Calculated properties

CoFe3Ni4 (P4/mmm) / EAM (force field) / volume: 11.2 Å³/atom